Y3Sc7 (C2/m), (100) surface, 8.3 Å film by DFT-LDA (remark: doubtful: it includes the strain energy of another functional's geometry) -> surface energy per unit area 1.34 J m⁻²